First-principles data

We ran r2SCAN+rVV10 shifted to the HSE06 gap on K3S6Sn2U (space group C2/m) and found that its refractive index at long wavelengths is 2.57, its electronic permittivity is 6.61, its refractive index at 589 nm is 2.97, its birefringence at long wavelengths is 0.398, its birefringence at 589 nm is 0.760 and its onset of direct absorption at 1 per μm is 1.91 eV.
When Cu6NbO8 (space group F222) is calculated with r2SCAN+U, the plasma frequency is 0.29 eV, the rms Fermi velocity is 1.18 ×10⁵ m/s, the resistivity times mean free path is 714 ×10⁻¹⁶ Ω m², the lowest plasma frequency is 0.22 eV, the highest plasma frequency is 0.36 eV and the resistivity times mean free path along best axis is 493 ×10⁻¹⁶ Ω m².
We ran r2SCAN+U on F6MnNb (space group Fm-3m) and found that its mean Bader charge (Mn) is 1.71 e, its mean Bader charge (Nb) is 2.76 e and its mean Bader charge (F) is -0.74 e.
We ran r2SCAN on Ag2Se6UV2 (space group C2/m) and found that its mean electron mass is 2.10 m_e.
We ran r2SCAN on La2PdAg2 (space group Amm2) and found that its unscreened plasma energy of free electrons is 3.50 eV, its least unscreened plasma energy over polarisations is 3.03 eV, its lowest plasmon is 10.62 eV, its plasmonic quality −ε1/ε2 at 633 nm is 0.41, its sunlight absorbed by an opaque piece is 42 % and its daylight through a 10 nm film is 42 %.
We ran r2SCAN+U on AcFeIrO6 (space group P312) and found that its energy above hull is 0.0 meV/atom, its density is 7.53 g/cm³ and its formation energy with spin-orbit coupling is -1.956 eV/atom.
When YCrO4F (space group C2/m) is calculated with r2SCAN shifted to the HSE06 gap, the onset of direct absorption at 1 per μm is 4.01 eV, the calculated onset above band gap is 0.22 eV, the onset of direct absorption at 10 per μm is 4.13 eV, the direct absorption at 589 nm is 0.00 per μm and the efficiency of an ideal solar cell 0.5 μm thick by direct absorption is 0.0 %.
We ran r2SCAN on h-HfPRu and found that its quadrupole coupling size (Ru) is 50.9 MHz and its highest NQR line (Ru) is 14.4 MHz.
When AsLaPt (space group P63/mmc) is calculated with r2SCAN, the interband ε2 (0.5 eV) is 21, the interband ε2 (0.75 eV) is 14, the interband ε2 (1 eV) is 9.8, the interband ε2 (1.25 eV) is 18, the interband ε2 (1.5 eV) is 21 and the interband ε2 (2 eV) is 16.
When La3Y4Te8 (space group C2/m) is calculated with r2SCAN+rVV10, the states at the Fermi level per eV per atom of its element (La 5d) is 0.76, the states at the Fermi level per eV per atom of its element (La 4f) is 0.19, the states at the Fermi level per eV per atom of its element (Y 4d) is 0.90, the states at the Fermi level per eV per atom of its element (Te 5s) is 0.004 and the states at the Fermi level per eV per atom of its element (Te 5p) is 0.071.
We ran r2SCAN on C2Hf3In2Ti (space group P3m1) and found that its plasma frequency is 3.96 eV, its rms Fermi velocity is 6.41 ×10⁵ m/s, its resistivity times mean free path is 20.6 ×10⁻¹⁶ Ω m², its lowest plasma frequency is 1.82 eV, its highest plasma frequency is 4.67 eV and its resistivity times mean free path along best axis is 15.1 ×10⁻¹⁶ Ω m².
We ran r2SCAN on Pd3Se6Te2 (space group R-3) and found that its bulk modulus is 59 GPa.